monoclinic AlCa$_2$SbO$_6$ (space group P2$_1$/c); r2SCAN meta-GGA; shear modulus: 106 GPa; Young's modulus: 267 GPa
orthorhombic HfCs$_2$S$_3$ (space group Cmcm); r2SCAN+rVV10; shear modulus: 12 GPa; Young's modulus: 33 GPa
full-Heusler FeCo$_2$Ge; r2SCAN meta-GGA; shear modulus: 103 GPa; Young's modulus: 265 GPa
monoclinic silicon nitride (Si$_3$N$_4$) (space group C2/m); r2SCAN meta-GGA; shear modulus: 101 GPa; Young's modulus: 252 GPa; vs measured: Si3N4 (phase not stated): shear modulus 123 GPa (ceramic, hot-pressed), Young's modulus 304 GPa (300 K)